Calculated properties

[G0W0@ωB97X-D3(BJ)//ωB97X-D3(BJ)] gaseous Co(vtms)(CO)2(NO), name: dicarbonyl(nitrosyl)(vinyltrimethylsilane)cobalt (remark: not checked against measurements; spin-contaminated): binding energy of occupied level 37 (counted from the highest, with levels of like energy grouped) = 22.1 eV, binding energy of occupied level 38 (counted from the highest, with levels of like energy grouped) = 22.1 eV, binding energy of occupied level 39 (counted from the highest, with levels of like energy grouped) = 23.0 eV, binding energy of occupied level 40 (counted from the highest, with levels of like energy grouped) = 24.5 eV, binding energy of occupied level 41 (counted from the highest, with levels of like energy grouped) = 34.9 eV, binding energy of occupied level 42 (counted from the highest, with levels of like energy grouped) = 35.7 eV